BaFeS2O8 (P-3); PBEsol; highest spin magnetic moment among all atomic sites 3.491 μ_B
Sr2FeTaO6, (010) film, about 11 Å thick, with S for the outermost O; HSE06 (remark: doubtful: the result may owe much to the strain of another method's geometry); highest spin magnetic moment among all atomic sites 4.152 μ_B